First-principles data

PBE gives the (110) chalcopyrite magnesium silicon phosphide surface (film thickness 4.1 Å) a VBM depth below vacuum of 5.65 eV.
LDA gives a sheet of W2MoS3Se3 in Cm (2 layers) (remark: doubtful) a VBM depth below vacuum of 5.05 eV.
LDA predicts that an ultrathin sheet of epsilon-indium monoselenide (3L) has a VBM depth below vacuum of 5.69 eV.
PBE gives the (100) GeSi3 surface in Pmn21 (d_slab = 7.8 Å, hydrogen termination) a VBM depth below vacuum of 4.88 eV.
PBE gives the (100) In2N3Sc surface in Cmc21 (film thickness 10.7 Å) a VBM depth below vacuum of 5.40 eV.
HSE06@PBE gives the (010) beta-platinum(II) iodide surface (film thickness 12.8 Å) a VBM depth below vacuum of 6.05 eV.
HSE06@PBE gives a sheet of 3R-MoSe2 in R3m (2 layers) (remark: doubtful) a VBM depth below vacuum of 5.21 eV.
r2SCAN predicts that the (10-10) InN3Sc2 surface in P-3m1 (film thickness 14.0 Å) has a VBM depth below vacuum of 3.74 eV.
PBEsol+D3(BJ) predicts that the (110) surface of cubic KBH4 in F-43m (9.4 Å film) has a VBM depth below vacuum of 6.49 eV.
HSE06@PBE gives the (11-20) wurtzite aluminum nitride surface (film thickness 6.2 Å) a VBM depth below vacuum of 6.77 eV. Measurements on AlN (P63mc) find an ionisation energy of 9.5 eV (air-exposed epitaxial film, unchanged after sputter and anneal, synchrotron ARUPS).
PBEsol gives a sheet of HfS2 a VBM depth below vacuum of 6.29 eV.
PBE predicts that the (110) surface of SiSe2 in I-42d (10.6 Å film) has a VBM depth below vacuum of 6.17 eV.